DFT results

Crystal  System  Functional  Remark  Result
(Sc, W) co-doped monoclinic Hf0.5Zr0.5O2 (P21/c) with 12.5% Sc and 6.25% W on the cation sites  unstressed, disorder represented by a single Hf13Zr13Sc4W2O64 quasirandom cell  r²SCAN+rVV10  not checked against measurements  energy relative to the polar Pca21 phase -46.6 meV per formula unit
α-cristobalite SiO2(101) with 4.9 single silanols per nm²  C atom (in C4H13N2O3Si; bonded to 2 H, N and O) of the adsorbed product of the step O-SiH(NMe2)2* + O3 → O-SiH(NMe2)(NMeCH2-OOOH)* (earlier: SiH(NMe2)3 binds at O-H and loses NMe2 as HNMe2), coverage 0.61 per nm²  r²SCAN on r²SCAN+rVV10 geometries  the product may have lower forms  Bader charge of C (ground state) 0.87 e; Bader charge of C (with the core hole, counting its charge) -0.27 e; adsorbate's gain of Bader electrons with the core hole (which overstates the charge transfer) 0.08